DFT results

Within r2SCAN meta-GGA, C segregated to the coincidence interface between Mo(110) and Ti(0001) (most stable site, one solute atom per 1.05 nm², matched at 15:14 surface cells, rotated by 0.4°, Ti strained by 1.4% and -0.6%) (remark: an idealized interface, with no sites tried inside the Ti; the partner has distorted) is found to have a distance from the C solute to the nearest Ti atom of 2.05 Å, a distance from the C solute to the nearest Mo atom of 2.10 Å and a Voronoi volume of the C solute of 9.6 Å^3.